Simulation summary

low-density amorphous InGaZnO4 (5.53 g/cm³), Ga atom (bonded to 4 O at 1.82 to 1.86 Å), quenched, defect-free, sample ID 3 | r²SCAN with semicore states (remark: such values missed their lab check; a learned potential made the glass) | quadrupole coupling C_Q of ⁷¹Ga: 24.1 MHz
amorphous InGaZnO_x (In/Ga/Zn molar ratio 2/1/1), Ga atom (bonded to 5 O at 1.86 to 2.33 Å), quenched, defect-free, sample ID 6 | r²SCAN with semicore states (remark: such values missed their lab check; a learned potential made the glass) | quadrupole coupling C_Q of ⁷¹Ga: 25.3 MHz
amorphous InGaZnO_x (In/Ga/Zn molar ratio 1/2/1), Ga atom (bonded to 5 O at 1.88 to 2.12 Å), quenched, defect-free, sample ID 1 | r2SCAN (remark: such values missed their lab check; a learned potential made the glass) | quadrupole coupling C_Q of ⁷¹Ga: 12.5 MHz | field-gradient asymmetry η: 0.71
amorphous Ga2O3 (a-Ga2O3), Ga atom (bonded to 4 O; 3.76 Å from the defect) at interstitial H (charge +1; as a hydroxyl; nearest metals Ga at 2.4 Å, Ga at 2.6 Å, Ga at 2.6 Å, Ga at 3.1 Å and Ga at 3.4 Å) | LAK on r²SCAN geometries (remark: such values missed their lab check; a learned potential made the glass; includes a lasting rearrangement of the glass) | quadrupole coupling C_Q of ⁷¹Ga: 37.3 MHz
amorphous oxide of In and Ga in the atomic ratio 1:1, Ga atom (neighbours O at 1.89, 1.90, 1.92 and 2.05 Å; H at 1.71 Å; nearest metal Ga at 3.09 Å; 1.71 Å from the defect) at interstitial H (charge -1; as H on metal; nearest metals Ga at 1.7 Å, In at 2.0 Å, Ga at 3.3 Å, In at 3.3 Å and In at 3.4 Å) | LAK on r²SCAN geometries (remark: such values missed their lab check; a learned potential made the glass; usually not the lowest form at this charge) | quadrupole coupling C_Q of ⁷¹Ga: 17.9 MHz | field-gradient asymmetry η: 0.63
amorphous InGaZnO_x (In/Ga/Zn molar ratio 1/1/2), Ga atom (bonded to 4 O; 3.53 Å from the defect) at an O vacancy holding one H (charge +1; as H on metal; the missing O was bonded to 1 In, 1 Ga and 2 Zn; nearest metals In at 2.0 Å, Zn at 2.3 Å, Zn at 2.4 Å, Ga at 2.7 Å and Zn at 3.5 Å) | r2SCAN (remark: such values missed their lab check; a learned potential made the glass; includes a lasting rearrangement of the glass) | quadrupole coupling C_Q of ⁷¹Ga: 26.2 MHz | field-gradient asymmetry η: 0.29
amorphous oxide of Ga and Zn in the atomic ratio 2:1, Ga atom (bonded to 4 O; 4.00 Å from the defect) at an O vacancy holding two H (charge 0; as two H on metals; the missing O was bonded to 3 Ga; nearest metals Ga at 1.6 Å, Ga at 2.2 Å, Ga at 3.1 Å, Zn at 3.2 Å and Ga at 3.3 Å) | LAK on r²SCAN geometries (remark: such values missed their lab check; a learned potential made the glass) | quadrupole coupling C_Q of ⁷¹Ga: -15.1 MHz
amorphous InGaZnO_x (In/Ga/Zn molar ratio 1/3/2), Ga atom (bonded to 4 O; 3.24 Å from the defect) at an O vacancy holding one H (charge -1; as H on metal; the missing O was bonded to 2 Ga and 1 Zn; nearest metals Zn at 1.2 Å, Ga at 1.8 Å, Ga at 2.2 Å, Zn at 3.1 Å and Zn at 3.6 Å) | r2SCAN (remark: such values missed their lab check; a learned potential made the glass; metals trap two of the electrons, and in HSE06 such forms are almost never as stable as charge +1; includes a lasting rearrangement of the glass) | quadrupole coupling C_Q of ⁷¹Ga: -18.3 MHz | field-gradient asymmetry η: 0.74